First-principles data

Formula & Case & Functional & Remark & Result \\
\hline
isolated system of one neutral silicon atom and one neutral copper atom & best candidate found for the electronic ground state & scalar-relativistic r²SCAN & - & highest occupied orbital energy (0.2 Å apart) -3.93 eV; highest occupied orbital energy (0.25 Å apart) -3.36 eV; highest occupied orbital energy (0.3 Å apart) -3.23 eV; highest occupied orbital energy (0.35 Å apart) -2.96 eV; highest occupied orbital energy (0.4 Å apart) -4.56 eV; highest occupied orbital energy (0.45 Å apart) -5.99 eV \\
H$_2$O$_2$ adsorbed on hydroxylated rutile SnO$_2$(110), with 4.7 terminal OH and 4.7 bridging OH per nm² & adsorbed as the whole molecule, 0.78 per square nanometre & rev-vdW-DF2//r²SCAN+rVV10 & not checked against measurements; depends on the slab's thickness & adsorption energy (negative if bound) -0.61 eV \\
In-Ga-Zn oxide (amorphous, 1:3:2 metal atomic ratio) & O atom (bonded to 1 In, 1 Ga and 2 Zn; 2.75 Å from the defect) at interstitial H (charge -1; as a hydroxyl; nearest metals Zn at 2.4 Å, Zn at 2.5 Å, Zn at 2.8 Å, In at 2.9 Å and Ga at 2.9 Å) & r2SCAN meta-GGA & such values missed their lab check; a learned potential made the glass; metals trap two of the electrons, and in HSE06 such forms are almost never as stable as charge +1 & quadrupole coupling C_Q of ¹⁷O -2.67 MHz; field-gradient asymmetry η 0.64 \\
In-Ga-Zn oxide (amorphous, 2:1:1 metal atomic ratio) & Zn atom (bonded to 4 O; 3.00 Å from the defect) at an O vacancy (charge 0; the missing O was bonded to 1 Ga and 2 Zn; nearest metals Ga at 1.6 Å, Zn at 1.6 Å, Zn at 2.8 Å, Zn at 3.0 Å and Zn at 3.3 Å) & r2SCAN meta-GGA & not checked against measurements; a learned potential made the glass; with the core hole its sign may differ & initial-state Zn 1s binding-energy shift (relative to its element's mean in the defect-free film) -0.02 eV; initial-state Zn 1s binding-energy shift (relative to the same atom without the defect) 0.28 eV \\